Computed values

bare Cu(111) versus amorphous SiO2 with 4.1 OH per nm², initial uptake of methoxo(methyl)bis(methylcyclopentadienyl)hafnium with no inhibitor, precursor at 10 Pa by transition-state theory on r2SCAN+rVV10 (no better than guessing on published processes) (remark: this method missed its lab check on sticking probabilities; first steps on ideal surfaces, not a film's selectivity; one patch of a glass that a learned potential made; the limits are for a further step that takes 1 s or no time; the reference surface relaxed to a lower form; the slab has a lower form; this approach missed its lab check on selectivity; uptake on Cu(111) may be too high) -> lower limit of log10 of the uptake-rate ratio Cu(111)/SiO2 at 150 °C -5.2, lower limit of log10 of the uptake-rate ratio Cu(111)/SiO2 at 250 °C -5.1, lower limit of log10 of the uptake-rate ratio Cu(111)/SiO2 at 350 °C -4.3, upper limit of log10 of the uptake rate on Cu(111) over that on SiO2 at 150 °C 0.0, upper limit of log10 of the uptake rate on Cu(111) over that on SiO2 at 250 °C -0.1, upper limit of log10 of the uptake rate on Cu(111) over that on SiO2 at 350 °C 0.0